Calculated properties

Within r²SCAN+U, AcVO$_{3}$ (space group Imma) is found to have an EFG V$_{zz}$ (Ac) of 13.2 ×10²¹ V/m², an actinium electric field gradient (EFG) asymmetry parameter of 0.57, an EFG V$_{zz}$ (V) of 6.46 ×10²¹ V/m², a vanadium electric field gradient (EFG) asymmetry parameter of 0.79, a V NQCC (absolute value) of 8.13 MHz and a highest ν$_{NQR}$(V) of 1.62 MHz.
Within DFT (r2SCAN), Cs$_{2}$BaCeO$_{4}$ (space group P2/m) is found to have an EFG V$_{zz}$ (Ba) of 24.1 ×10²¹ V/m², a barium electric field gradient (EFG) asymmetry parameter of 0.96, a Ba NQCC (absolute value) of 138 MHz, a highest ν$_{NQR}$(Ba) of 78.6 MHz, an EFG V$_{zz}$ (Ce) of 24.5 ×10²¹ V/m² and a cerium electric field gradient (EFG) asymmetry parameter of 0.43.